{"formula": "Ta(CH3)3Cl2* dissociation into Ta(CH3)3Cl* and Cl* on Si-terminated TaSi2(10-12) with 13.8 preadsorbed H atoms per nm²", "case": "A = 1.53 nm²", "xc": "rev-vdW-DF2", "remark": "this method missed its lab check on clean surfaces' barriers; the surface itself rearranges; it binds differently on the clean surface", "transition-state energy relative to that on the clean surface, both referenced to the gas phase [eV]": 1.41}
{"formula": "amorphous InGaO_x (In/Ga = 1/5)", "case": "O atom (bonded to 3 Ga at 1.81 to 1.99 Å), pristine structure from quench run 4", "xc": "HSE06 on r²SCAN geometries", "remark": "such values missed their lab check; a learned potential made the glass; the sign means little, as η is near 1", "oxygen-17 quadrupolar coupling C_Q [MHz]": 5.71}
{"formula": "GaN(0001) with three Cl for every four top Ga atoms", "case": "one impact of a neutral 25 eV Xe atom, perpendicular impact on a slab at 0 K, lateral offsets of 1.42 Å from Cl lying 1.8 Å above the uppermost host atom and 0.16 Å from Ga lying 0.1 Å below it, depth positive below that atom", "xc": "r²SCAN molecular dynamics", "remark": "one trajectory, not a mean", "distance from the projectile to the nearest atom at 78.9 fs [angstrom]": 2.10, "distance from the projectile to the nearest atom at 87.4 fs [angstrom]": 2.06, "distance from the projectile to the nearest atom at 154.3 fs [angstrom]": 2.81, "distance from the projectile to the nearest atom at 275 fs [angstrom]": 2.86, "distance from the projectile to the nearest atom at 381.7 fs [angstrom]": 2.97, "distance from the projectile to the nearest atom at 440.6 fs [angstrom]": 3.85}
{"formula": "bilayer of H-WSTe (Te-W-S from the bottom) on H-WSTe (S-W-Te from the bottom) midway between AbA BcB and AbA CaC stacking", "case": "atomic planes listed from the bottom, A/B/C for anions and a/b/c for cations", "xc": "r²SCAN+rVV10", "remark": "not checked against measurements", "stacking energy relative to AbA BcB [meV per unit cell]": 12.33, "perpendicular distance between facing atomic planes of neighbouring layers [angstrom]": 3.829}
{"formula": "bare (0001) β-Si3N4", "case": "N atom (bonded to 2 C and Zr) of intact adsorbed Zr(NMe2)4, 0.67 nm⁻² coverage", "xc": "PBEsol ΔSCF on r²SCAN+rVV10 geometries", "remark": "not checked against measurements; the surface is metastable, as it has a lower form; partly dissociated, with a bond stretched by over 18%", "binding-energy shift of the N 1s photoelectron peak relative to the N site bonded to 2 C and Zr in the gas-phase TDMAZ precursor [eV]": 0.58}
{"formula": "a-InGaZnO4", "case": "reaction Zn-O + CH3OH → Zn-OCH3 + H-O of one molecule with one Zn-O bond, for one 1.97 Å Zn–O bond chosen for a low-energy transition state, attacked Zn bonded to 4 O, leaving O bonded to 2 Zn and 2 In at 84°, 113° and 166° to that bond", "xc": "PBE0-D3(BJ) on r²SCAN+rVV10 geometries", "remark": "the same calculation in r2SCAN+rVV10 missed its lab check on reaction energies; a learned potential made the glass; other bonds change too; the search is unsure in glasses with a metal", "energy change on reaction, starting from the free gas and the gas-free glass (negative when favoured) [eV]": 0.55}
{"formula": "a-Ru72W18C10", "case": "structure obtained by quenching the liquid", "xc": "DFT (PBEsol)", "remark": "one sample is partly crystalline; a learned potential made the glass", "mass per unit volume [g/cm3]": 13.4}
{"formula": "bare GaAs(110) surface", "case": "reaction GeH4(g) → GeH3* + H* (dissociative adsorption; GeH3 goes to the Ga atom and H to the As atom) at two bonded surface atoms (bare Ga and bare As), surface supercell of 1.35 nm²", "xc": "r²SCAN+rVV10", "transition-state interatomic distance of the Ge–Ga bond made in the reaction [angstrom]": 2.62, "transition-state interatomic distance of the H–As bond made in the reaction [angstrom]": 1.88, "TS bond length of the Ge–H bond that is cleaved [angstrom]": 1.96, "lower bound on the imaginary vibrational wavenumber of the transition state [cm^-1]": 704}
{"formula": "amorphous Ga-Zn oxide (Ga:Zn = 1:1)", "case": "H on metal at an O vacancy holding one H (charge +1)", "xc": "r2SCAN meta-GGA", "remark": "such values missed their lab check, which had only other elements; a learned potential made the glass; some sites include a lasting rearrangement of the glass", "mean magnitude of the ²H quadrupolar coupling constant C_Q over 24 sites [MHz]": 0.071, "²H nuclear quadrupole coupling constant C_Q (absolute value, minimum over 24 sites) [MHz]": 0.047, "largest ²H NMR quadrupolar coupling magnitude C_Q in a set of 24 sites [MHz]": 0.106, "1σ scatter of absolute ²H C_Q values over 24 sites [MHz]": 0.014, "mean absolute value of C_Q(H-2) over the 11 sites bonded to 1 Ga plus 1 Zn [MHz]": 0.073, "⟨abs(C_Q)⟩ of ²H over 6 sites bonded to 2 Zn [MHz]": 0.074}
{"formula": "CaF2 surface with (111) orientation", "case": "reaction Ca* + 2 F* + pyridine(g) → Ca vacancy + CaF2(py)(g) (py = pyridine) at a top Ca atom (originally bonded to 7 F), cell area 1.52 nm²", "xc": "RPBE//r²SCAN+rVV10", "remark": "not checked against measurements", "total reaction energy per atom removed [eV]": 3.87}
{"formula": "a 6-layer stack of MoS2 in AbA BcB CaC AbA BcB AbA stacking", "case": "sites lettered from the bottom, anions in capitals", "xc": "optB86b-vdW", "remark": "not checked against measurements", "electrostatic potential offset of layer 2 relative to layer 1 (averaged over each layer's atoms, layers labelled from the bottom) [mV]": -50.2, "electrostatic potential offset of layer 3 relative to layer 2 (averaged over each layer's atoms, layers labelled from the bottom) [mV]": -59.3, "electrostatic potential offset of layer 4 relative to layer 3 (averaged over each layer's atoms, layers labelled from the bottom) [mV]": -59.5, "electrostatic potential offset of layer 5 relative to layer 4 (averaged over each layer's atoms, layers labelled from the bottom) [mV]": -57.9, "electrostatic potential offset of layer 6 relative to layer 5 (averaged over each layer's atoms, layers labelled from the bottom) [mV]": 48.5}
{"formula": "amorphous Ga-Zn oxide (Ga:Zn = 5:1)", "case": "Ga atom (bonded to 5 O; to 4 O without the defect; 2.79 Å from the defect) at an O vacancy (charge +2; the missing O was bonded to 3 Ga; nearest metals Ga at 1.5 Å, Ga at 2.0 Å, Ga at 2.8 Å, Ga at 3.0 Å and Ga at 3.4 Å)", "xc": "r2SCAN meta-GGA", "remark": "not checked against measurements; a learned potential made the glass; without the cell's charged background, about 0.2 eV higher per unit of positive charge; with the core hole its sign may differ", "ΔE_B(Ga 1s, initial state) with respect to the pristine-film Ga average [eV]": -0.27, "change in the atom's initial-state Ga 1s binding energy on introducing the defect [eV]": -0.29}
{"formula": "BF2-OSi(OH)3 + H2PO4⁻ reaction in water (B–O cleavage, borosilicate glass cluster model)", "case": "3 extra explicit H2O, [etchant] = 1 M, associative pathway", "xc": "r²SCAN-D4/SMD//B3LYP-D4", "remark": "this method missed its lab check", "G(reactant complex) − G(separated reactants) at 25 °C [kJ mol⁻¹]": -10.4, "ΔG_IM relative to the sum of the isolated reactants (adduct intermediate, T = 25 °C) [kJ mol⁻¹]": -65.3, "ΔG(separated reactants → product complex) at 25 °C [kJ mol⁻¹]": -65.6}
{"formula": "an As vacancy with added 2 H near the interface of Al2O3 on Ga-terminated GaAs(001)", "case": "1.7 Å into the GaAs from interface 1, the upper cation-terminated (001) face of GaAs against Al2O3", "xc": "r2SCAN meta-GGA", "remark": "one site in one model; one charge is only metastable; the passivant doesn't stay bonded at the defect; the defect moves or rebonds away from this site; includes a wider rearrangement of the stack; its depth differs with its charge; the same calculation in HSE06 missed its lab check", "ε(+3/+1) − E_VBM, GaAs [eV]": -0.70, "ε(+2/+1) − E_VBM, GaAs [eV]": -1.56}
{"formula": "amorphous InZnO_x (In/Zn = 1/2)", "case": "O atom (of a hydroxyl; neighbours Zn at 2.05 Å (which has 4 O), In at 2.14 Å (5 O); H at 0.965 Å; 0.97 Å from the defect) at interstitial H (charge -1; as a hydroxyl; nearest metals Zn at 2.7 Å, In at 2.7 Å, Zn at 2.8 Å, Zn at 3.1 Å and Zn at 3.1 Å)", "xc": "r²SCAN ΔSCF", "remark": "a learned potential made the glass; it may ionize in a larger cell; metals trap two of the electrons, and in HSE06 such forms are almost never as stable as charge +1; includes a lasting rearrangement of the glass; without the cell's charged background, about 0.2 eV higher per unit of positive charge", "O 1s core-level shift (CLS) from the mean O binding energy in the pristine film [eV]": 1.52}
{"formula": "Al-V co-doped m-ZrO2 (P21/c), 3.12 cat% Al and 3.12 cat% V", "case": "fully relaxed Zr30AlVO64 supercell, one special quasi-random structure", "xc": "r²SCAN+rVV10", "remark": "not checked against measurements", "shortest cell edge in the pseudocubic setting [angstrom]": 5.125, "b_pc (a_pc ≤ b_pc ≤ c_pc) [angstrom]": 5.165, "length of the longest pseudocubic cell edge [angstrom]": 5.335}